We ran SevenNet-0 (machine-learned potential) on substitutional oxygen on the nitrogen site in willemite-II Si3N4 (substituted fraction x = 1/16) and found that its substitution energy is -1.25 eV.